First-principles data

Task: estimate the EAM (force field) result for TiPt9Cu2 (I4/mmm) (I4/mmm order with 67% unlike pairs).
Answer: transverse speed of sound in a polycrystal 1.952 km/s and elastic Debye temperature 269.3 K

Task: estimate the MACE-MPA-0 (machine-learned potential) result for LaLi₃Al₂ (P6/mmm).
Answer: volume 20.7 Å³/atom

Task: estimate the DFT (r2SCAN) result for Hf₂OCl₅ (I4/mmm) (biaxially strained by +2% in the (001) plane, cell otherwise fixed).
Answer: density of states within about 0.2 eV of the Fermi level 0.343 states/eV per atom, energy relative to the unstrained cell 9.996 meV/atom and mean in-plane stress, positive in tension 2.896 GPa

Task: estimate the DFT (PBEsol) result for Pb₄SnS₂Se₃ (R3̄m).
Answer: energy of formation -0.52 eV/atom

Q: What does DFT (PBEsol) give for Nb5Mo (P4/mmm)?
A: The density of states within about 0.2 eV of the Fermi level is 1.157 states/eV per atom.

Q: What does HSE06+D3 give for TiSeS₄ (P2/m) (-2.4% isotropic strain within the (100) plane)?
A: The onset of strong absorption (10 per μm) is 1.595 eV, the reflectance at 589 nm is 52.20 %, the refractive index at 589 nm is 4.150, the extinction coefficient at 589 nm is 2.864, the refractive index at 193 nm is 1.494 and the extinction coefficient at 193 nm is 2.706.

Q: What does WC give for CaSb (P6₃/mmc) (+1.5% isotropic strain within the (0001) plane) (remark: doubtful: the k-mesh, or the interpolation on it, may be too coarse)?
A: The volume is 32.4 Å³/atom.

Task: estimate the rev-vdW-DF2 result for MoCo₅Si₄ (P4/mmm) (at the lattice parameters of MoRu₅Si₄).
Answer: calculated band gap 0.00 eV

Q: What does DFT (r2SCAN) give for LiBaCa₃B₃N₆ (R3̄m)?
A: The mean electron mass is 0.41 m_e.

Q: What does PET-OMat-S (machine-learned potential) give for Fe₄Co₂PdNi₃ (Amm2)?
A: The volume is 11.7 Å³/atom.

Q: What does SevenNet-0 (machine-learned potential) give for Cr₂Ir₃Cu (P4/mmm)?
A: The lowest optical phonon at the zone centre (negative if imaginary) is 63.30 cm⁻¹.

Q: What does DFT (PBEsol) give for Al2InAs3 (Cmc21) (-0.75% uniaxial strain along [001])?
A: The energy relative to the unstrained cell is 0.556 meV/atom and the uniaxial stress, positive in tension is -0.907 GPa.

Q: What does DFT (r2SCAN) give for CeLi2In (Fm-3m)?
A: The density of states within about 0.2 eV of the Fermi level is 1.637 states/eV per atom, the mean Fermi velocity is 0.651 10⁵ m/s, the spin polarisation near the Fermi level is 89.59 % and the largest spin moment on one atom is 1.004 μB.

Task: estimate the Stillinger-Weber (force field) result for CdZn₃S₃Te (R3m).
Answer: lowest optical phonon at the zone centre (negative if imaginary) 107.5 cm⁻¹

Task: estimate the DFT (r2SCAN) result for InAlB₂P₄ (P3m1) (-1.5% isotropic strain within the (0001) plane).
Answer: lattice constant a 3.525 Å, lattice constant c 12.32 Å, density 3.599 g/cm³, mean distance to the nearest neighbour 2.119 Å, shortest distance from B to its first shell of neighbours 1.956 Å and longest distance from B to its first shell of neighbours 2.130 Å

Q: What does HSE06+D3(BJ) give for Sn2S3Se (P-1) (-1.2% biaxial strain in the (001) plane)?
A: The calculated band gap is 1.51 eV.

Q: What does HSE06+D3(BJ) give for KrF₃ (P2₁/c) (at 1 GPa) (remark: without LO-TO splitting)?
A: The top optical phonon is 614 cm-1.

Q: What does PET-OMat-S (machine-learned potential) give for LiVRuSi (F4̄3m)?
A: The energy of formation is -0.49 eV/atom.

Task: estimate the DFT (r2SCAN) result for Fe₃GaN (Cmcm) (remark: doubtful).
Answer: volume 10.9 Å³/atom

Task: estimate the DFT (PBEsol) result for Nb₃V₂W₃ (Immm).
Answer: volume 15.7 Å³/atom

Task: estimate the PET-OMat-S (machine-learned potential) result for Co₂Sn₃Pb (Pn3̄m).
Answer: energy of formation 0.07 eV/atom

Task: estimate the DFT (PBEsol) result for InAlS₂ (Cm) (remark: doubtful).
Answer: mean electronic relative permittivity 9.497 and long-wavelength refractive index (mean over directions) 3.082

Task: estimate the hybrid DFT (HSE06) result for Pb₃CdS₂Se₂ (R3m).
Answer: calculated band gap 1.03 eV

Q: What does PBEsol+DMFT give for Hf₂TiNiSi₄ (Pmm2)?
A: The largest lasting moment of a d shell in the paramagnet is 0.145 μB, the largest instantaneous moment of a d shell is 1.639 μB and the mass enhancement of the quasiparticles is 1.092.